{"formula": "NiPt", "sg": "P-6m2", "case": "(11-20) surface, 8.0 Å film", "xc": "AM05", "density of states within about 0.2 eV of the Fermi energy [states/eV per atom]": 1.659, "spin polarisation in the vicinity of the Fermi level [%]": -59.69, "largest local spin magnetic moment μ_spin [μ_B]": 0.861}
{"formula": "PtSn3Te8(10-10) surface", "sg": "#164", "case": "film thickness 7.4 Å", "xc": "DFT-PBEsol", "density of states within about 0.2 eV of the Fermi energy [states/eV per atom]": 0.383}